[PBE0-D3(BJ)] gas-phase reaction SnMe3Cl → SnMe3 + Cl: Sn-L bond length in the reactant (L = leaving ligand, bound through Cl) = 2.362 Å, summed Wiberg-Mayer bond order to the departing ligand = 0.78, relaxed stretching force constant of the bond being broken = 195 N/m, q_Bader(LG), reactant (LG = leaving group) = -0.64 e, De (frozen fragment geometries) = 429 kJ/mol
[PBE0-D3(BJ)] gas-phase reaction SnMe2Cl2 → SnMe2Cl + Cl: Sn-L bond length in the reactant (L = leaving ligand, bound through Cl) = 2.337 Å, summed Wiberg-Mayer bond order to the departing ligand = 0.81, relaxed stretching force constant of the bond being broken = 212 N/m, q_Bader(LG), reactant (LG = leaving group) = -0.61 e, De (frozen fragment geometries) = 408 kJ/mol
[PBE0-D3(BJ)] gas-phase reaction SnH3Cl → SnH3 + Cl: Sn-L bond length in the reactant (L = leaving ligand, bound through Cl) = 2.336 Å, summed Wiberg-Mayer bond order to the departing ligand = 0.83, relaxed stretching force constant of the bond being broken = 219 N/m, q_Bader(LG), reactant (LG = leaving group) = -0.60 e, De (frozen fragment geometries) = 395 kJ/mol
[PBE0-D3(BJ)] gas-phase reaction SnFCl3 → SnFCl2 + Cl: Sn-L bond length in the reactant (L = leaving ligand, bound through Cl) = 2.282 Å, summed Wiberg-Mayer bond order to the departing ligand = 0.88, relaxed stretching force constant of the bond being broken = 259 N/m, q_Bader(LG), reactant (LG = leaving group) = -0.51 e, De (frozen fragment geometries) = 352 kJ/mol